Calculations on the (1-10) surface of Cs3LuH6 in P-1 with HSE06, as a correction to r2SCAN (remark: the crystal distorts in a learned potential) yield an ionization energy (HSE06) of 5.21 eV and an EA (HSE06) of 1.51 eV.